Formula & Symmetry & System & Theory & Remark & Fermi contact hyperfine parameter a of ¹¹⁵In [MHz] & Anisotropic ¹¹⁵In hyperfine interaction constant b (A∥ = a + 2b) [MHz] \\
\hline
bixbyite indium(III) oxide & Ia$\bar{3}$ & O vacancy (V$_{\mathrm{O}}$), charge +1, spin 1/2, about C1 symmetry, nucleus: In with 5 O at 2.11 to 2.16 Å, 4.06 Å from the atom with the most spin & PBEsol on HSE06 geometries & probably depends on the cell's size; the isotropic part lacks core polarization & 492 & 7.34 \\
indium(III) phosphide & - & In vacancy (V$_{\mathrm{In}}$), charge 0, spin 1/2, about Cs symmetry, nucleus: In with 3 P at 2.59 to 2.60 Å, with the most spin & r²SCAN on HSE06 geometries & a lower, rearranged state exists; the state is in doubt; the isotropic part lacks core polarization; in a test radical the isotropic part was over 25% off the all-electron value & 3759 & 91.5 \\
IGZO & P2/m & W substituting for In neighboring an In vacancy (W$_{\mathrm{In}}$–V$_{\mathrm{In}}$), Ga and Zn ordered in rows, charge +1, spin 1/2, on the In site with 6 O at a mean 2.19 Å and the In site with 6 O at a mean 2.19 Å, about C1 symmetry, nucleus: In with 6 O at 2.12 to 2.25 Å, 2.22 Å from the atom with the most spin & r²SCAN on HSE06 geometries & the isotropic part lacks core polarization & -85.5 & -2.53 \\